Task: estimate the r2SCAN result for TmY3Se3S3 (I2_13).
Answer: formation energy -2.28 eV per atom

Task: estimate the r2SCAN+U result for YNiNbO5 (Pc).
Answer: formation energy -2.92 eV per atom